Calculated properties

crystal; method; remark; log10(k∞,max/s⁻¹) at 200 °C; log10(k∞,max/s⁻¹) at 300 °C; log10(k∞,max/s⁻¹) at 400 °C
gas-phase reaction AlCl2(OMe) → AlCl2 + OMe; a collision-limit estimate on ωB97M-V//PBE0-D3(BJ); not checked against measurements; -33.4; -24.4; -18.0
gas-phase reaction Si(NCO)(OMe)3 → Si(OMe)3 + NCO; a collision-limit estimate on ωB97M-V//PBE0-D3(BJ); not checked against measurements; -41.3; -30.9; -23.6
gas-phase reaction IrF4 → IrF3 + F; a collision-limit estimate on ωB97M(2)//PBE0-D3(BJ); not checked against measurements; -23.7; -16.5; -11.4
gas-phase reaction GeHI3 → GeHI2 + I; a collision-limit estimate on r²SCAN-D4//PBE0-D3(BJ); not checked against measurements; -8.0; -3.6; -0.5